Simulation summary

Within r²SCAN, orthorhombic B2 Nb1 Ni1(210) in Pnma, #62 (spin polarization neglected) is found to have a work function of 4.66 eV.